First-principles data

Ca/Zr co-doped BaTiO<sub>3</sub> perovskite (2 Ca replacing Ba and 2 Zr replacing Ti per 8 f.u.), one quasi-random cell, stress-free by DFT-LDA (remark: not checked against measurements) → energy of formation from the perovskites, 0.75 BaTiO<sub>3</sub> + 0.25 CaZrO<sub>3</sub> 148.3 meV per formula unit